When the (11-23) surface of La2Mn2Ni15 [R-3m] is calculated with r²SCAN, the surface energy σ is 1.8 J/m2.

We ran r²SCAN on a Ca2SrP2(10-11) slab [P-3m1, no. 164] and found that its surface energy σ is 0.6 J/m2.

We ran r²SCAN on a Sr4Ga6O14(21-31) slab [R3m, no. 160] and found that its surface energy σ is 1.1 J/m2.

When the (311) surface of TiTc2Si [Fm-3m] is calculated with r²SCAN, the surface energy σ is 2.5 J/m2.